First-principles data

Compound & Symmetry & Case & Method & Remark & Surface formation energy [J/m2] & experiment \\
\hline
(001)-oriented scandium niobate surface & I4$_{1}$/a & 8.0 Å thick & PBEsol & doubtful: it includes the strain energy of another functional's geometry & 0.85 & - \\
(001)-oriented NaCl-type tin arsenide surface & - & 17.1 Å thick & RPBE+D3 & doubtful: it includes the strain energy of another functional's geometry & 0.59 & - \\
(11$\bar{2}$0)-oriented MoSiC$_{2}$ surface & P6$_{3}$mc & 4.7 Å thick & PBE & - & 1.86 & - \\
(110)-oriented fcc copper surface & - & 5.0 Å thick & LDA (VWN) & doubtful: it includes the strain energy of another functional's geometry & 2.12 & Cu (Fm-3m): mean surface energy 1.67 J/m² (near melting point) \\
(10$\bar{1}$0)-oriented TaNb$_{2}$N$_{3}$ surface & R32 & 8.9 Å thick & PBE & - & 2.93 & - \\
(101)-oriented CuAl2-type chromium diantimonide surface & - & 10.8 Å thick & r2SCAN & doubtful: it includes the strain energy of another functional's geometry & 0.47 & - \\
(010)-oriented MnP-type platinum monogermanide surface & - & 9.2 Å thick & PBEsol & - & 1.42 & - \\
(11$\bar{2}$0)-oriented Pb$_{3}$Sn$_{2}$SSe$_{4}$ surface & R3m & 6.4 Å thick & PBEsol & - & 0.48 & - \\
(001)-oriented cadmium surface & I4/mmm & 4.3 Å thick & WC & doubtful: it includes the strain energy of another functional's geometry & 0.83 & Cd (phase not stated): mean surface energy 0.67 J/m² (573 K) \\
(010)-oriented Ag$_{2}$CuSn surface & P2$_{1}$/m & 6.9 Å thick & RPBE & doubtful: it includes the strain energy of another functional's geometry & 0.55 & - \\
(110)-oriented VPtSi surface & F$\bar{4}$3m & 8.2 Å thick & PET-OMat-S (machine-learned potential) & - & 1.69 & - \\
(100)-oriented rutile osmium dioxide surface & - & 4.5 Å thick & MACE-MPA-0 (machine-learned potential) & - & 1.58 & - \\
(010)-oriented TlGaAlP$_{3}$ surface & Imm2 & 6.0 Å thick & vdW-DF-cx & doubtful: it includes the strain energy of another functional's geometry & 0.90 & - \\
(010)-oriented FeB-type YPt surface & - & 4.5 Å thick & PW91 & - & 1.42 & - \\
(001)-oriented ScAu$_{2}$ surface & I4/mmm & 13.2 Å thick & PBE & - & 1.39 & - \\
(110)-oriented chalcopyrite zinc silicon phosphide surface & - & 9.6 Å thick & SevenNet-0 (machine-learned potential) & - & 0.64 & - \\
(110)-oriented YScAs$_{2}$ surface & P4/mmm & 5.6 Å thick & PET-MAD-S 1.6 (machine-learned potential) & - & 0.74 & - \\
PtSi2C2Sn & Imm2 & (010) surface, 8.1 Å film & CHGNet 0.3.0 (machine-learned potential) & - & 1.17 & - \\
(11$\bar{2}$0)-oriented ordered Mg$_{0.5}$Cd$_{0.5}$S surface & P3m1 & 8.1 Å thick & SevenNet-l3i5 (machine-learned potential) & - & 0.42 & - \\
(110)-oriented zinc oxide surface & F$\bar{4}$3m & 8.2 Å thick & SevenNet-0 (machine-learned potential) & - & 0.87 & - \\
GaNbO4 & Cmmm & (010) surface, 6.7 Å film & PET-OMat-S+D3(BJ) (machine-learned potential) & - & 0.45 & - \\
(110)-oriented ordered Ga$_{0.5}$Al$_{0.5}$N surface & P4/mmm & 14.5 Å thick & PBEsol & - & 1.22 & - \\
LaRhSi3 & I4mm & (100) surface, 12.7 Å film & rVV10 & doubtful: it includes the strain energy of another functional's geometry & 1.24 & - \\
BaAl4 & I4/mmm & (100) surface, 9.1 Å film & PBE & - & 0.78 & - \\